Simulation summary

Q: What does HISS give for an O vacancy near the interface of amorphous HfO2 on monolayer WS2 (6.1 Å into the amorphous HfO2 from interface 2, at a site bonded to 3 Hf) (remark: one site in one model; one charge is only metastable; the same calculation in HSE06 missed its lab check)?
A: The (+1/0) charge transition level above the VBM of monolayer WS2 is 2.86 eV.